* LiAcRuH6 (P-6m2, #187): r²SCAN nearest-neighbour bond length d(Ru–H) 1.68 Å, nearest-neighbour bond length d(Li–H) 1.90 Å, nearest-neighbour bond length d(Ac–H) 2.68 Å
* CuTi4N3 (P63/mmc): r²SCAN Drude plasma energy ħΩ_p 3.45 eV, RMS Fermi velocity 3.55 ×10⁵ m/s, ρ_0λ product 15.5 ×10⁻¹⁶ Ω m², minimum plasma frequency 3.07 eV, highest plasma frequency ω_p in any direction 3.62 eV, ρλ product along the best axis 14.0 ×10⁻¹⁶ Ω m²
* BiPuO4 (I41/amd): r2SCAN+U mean Bader atomic volume of bismuth 15.4 Å³, mean Bader atomic volume of plutonium 14.9 Å³, mean Bader atomic volume of oxygen 12.4 Å³
* Ca2IrZn (Amm2, #38): r²SCAN maximum ρλ over the transport axes 34.7 ×10⁻¹⁶ Ω m²
* La3Ir (Pnma, #62): r²SCAN average net Bader charge per La atom 0.74 e, average net Bader charge per Ir atom -2.23 e
* UIr3B2 (P6/mmm, #191): r²SCAN imaginary part of the interband dielectric function at 0.5 eV 65, imaginary part of the interband dielectric function at 0.75 eV 69, imaginary part of the interband dielectric function at 1 eV 42, imaginary part of the interband dielectric function at 1.25 eV 27, imaginary part of the interband dielectric function at 1.5 eV 23, imaginary part of the interband dielectric function at 2 eV 24
* VWPt2 (Cmmm, #65): r²SCAN unsigned on-site spin magnetic moment (V, w/ SOC) 1.26 Bohr magnetons, unsigned on-site spin magnetic moment (W, w/ SOC) 0.16 Bohr magnetons
* marcasite-type iron diselenide: HSE calculated band-gap energy 1.59 eV; vs experiment: band gap 0.9 eV
* Zr5P2Te4 (R-3m, #166): r2SCAN+rVV10 volume per atom 23.5 A^3/atom
* C10H18N2O8Zn (P2_1/c, #14): r2SCAN+rVV10 ΔE(VB1–VB2) 0.07 eV
* FrAmSe4 (P4/nbm, #125): r2SCAN+rVV10 magnetization M 1.01 Bohr magnetons per atom
* Fe4Pt5Zn (P4/mmm, #123): r²SCAN imaginary part of the interband dielectric function at 0.5 eV 17, imaginary part of the interband dielectric function at 0.75 eV 16, imaginary part of the interband dielectric function at 1 eV 20, imaginary part of the interband dielectric function at 1.25 eV 20, imaginary part of the interband dielectric function at 1.5 eV 22, imaginary part of the interband dielectric function at 2 eV 26
* Mg5Rh3 (I4/mmm, #139): r²SCAN imaginary part of the interband dielectric function at 3 eV 7.3, imaginary part of the interband dielectric function at 5 eV 4.3
* NbPt9Cu2 (P4/mmm): r²SCAN unscreened Drude plasma energy 4.31 eV, smallest principal Drude plasma energy ħω_p 3.73 eV, −ε′/ε″ (633 nm) 0.34, solar absorptance at zero transmittance 31 %, visible light transmission (VLT) through a 10 nm film 13 %, width of the photon-energy range with hyperbolic dispersion 0.00 eV
* NaInI2 (R3m, #160): r2SCAN+rVV10 formation energy from the elements -0.94 eV atom⁻¹
* CaAuSb (P6_3/mmc, #194): r²SCAN reflectance trough wavelength 460 nm, dip reflectance 47 %
* Ru5ZnAl6 (Immm): r²SCAN (remark: metallic, and in good metals electrons carry most of the heat) bulk/shear modulus ratio 1.75, speed of longitudinal sound waves 6.78 km s⁻¹, v_t 3.86 km s⁻¹, Debye-averaged speed of sound 4.29 km s⁻¹, Debye characteristic temperature 538 K, minimum phonon thermal conductivity 1.4 W m⁻¹ K⁻¹
* Sr4P2O (Cmce, #64): r2SCAN+rVV10 m*_DOS (electrons) 0.41 m_0, CB effective density of states at room temperature 6.5e+18 per cm³, spacing of the two lowest CBs 0.57 eV, m_h* 1.4 m_0, hole DOS mass m_dh 2.7 m_0, effective valence band density of states (300 K) 1.1e+20 per cm³
* Tl2Cu2NiF6 (C2/m, #12): r2SCAN+U shifted to the HSE06 gap absorption threshold for vertical transitions at α = 1 μm⁻¹ 3.30 eV, calculated absorption onset relative to the band gap 0.26 eV, absorption threshold for vertical transitions at α = 10 μm⁻¹ 4.03 eV, α_direct at λ = 589 nm 0.00 per μm, ideal solar cell efficiency for a 0.5 μm thick absorber with direct absorption only 2.1 %
* HoCrO4F (C2/m, #12): r2SCAN shifted to the HSE06 gap index of refraction along b at a wavelength of 589 nm 1.95, refractive index along the a axis at 589 nm 2.06, refractive index n for 589 nm light polarised normal to (001) 2.09
* Ag2SbTe5 (P-1, #2): r2SCAN+rVV10 (remark: metallic, and in good metals electrons carry most of the heat) bulk/shear modulus ratio 3.90, speed of longitudinal sound waves 3.26 km s⁻¹, v_t 1.42 km s⁻¹, Debye-averaged speed of sound 1.61 km s⁻¹, Debye characteristic temperature 156 K, minimum phonon thermal conductivity 0.36 W m⁻¹ K⁻¹
* Sc2FeRu5B2 (P4/mbm, #127): r²SCAN modulus of elasticity in shear 106 GPa, tensile modulus 276 GPa, Poisson ratio 0.30, ρ_calc 8.66 g/cc, incompressibility K 226 GPa, universal anisotropic index 0.11
* Ba2Bi4Sb (I4/mmm, #139): r2SCAN+rVV10 antimony 5s occupation number per atom 1.9, band center ε_5s − E_F of occupied Sb states -8.87 eV, antimony 5p occupation number per atom 3.7, band center ε_5p − E_F of occupied Sb states -2.27 eV
* Ac3Ga2CrO9 (P-3m1): r2SCAN+U separation of the two highest valence bands in the VBM spin channel 0.03 eV
* C24H30CdN4O10S2 (C2, #5): r2SCAN+rVV10 bulk modulus B 19 GPa
* Ba2Ni2Ga (R-3m, #166): r2SCAN+rVV10 maximum ρλ over the transport axes 42.1 ×10⁻¹⁶ Ω m², degree of spin polarization of the current 7 %
* CaCu3Ga2Nb2O12 (Pn-3, #201): r2SCAN+U average net Bader charge per Ca atom 1.61 e, average net Bader charge per Cu atom 1.22 e, average net Bader charge per Ga atom 2.04 e, average net Bader charge per Nb atom 2.87 e, average net Bader charge per O atom -1.26 e
* Ca5Pd2Pt (I4/mcm, #140): r²SCAN Re ε_r at 633 nm wavelength -6.9, absorptive part ε_2 of the complex permittivity for 633 nm light 12
* CaPdAgAu (I-4m2, #119): r²SCAN volume per atom 18.7 A^3/atom
* MgZn3W4O16 (P2): r²SCAN r²SCAN energy gap without spin-orbit interaction 3.41 eV
* SrAl4O7 (Pmn21): r²SCAN linear pressure coefficient of E_g 73.9 meV/GPa, calculated band-gap deformation potential dE_g/d ln V -3.21 eV, calculated change in the smallest direct energy gap per unit volumetric strain -3.99 eV, incompressibility K 43.5 GPa
* K5Pr4Si4O16F (I-4, #82): r²SCAN 16 component of the elastic stiffness tensor in Voigt notation -11.9 GPa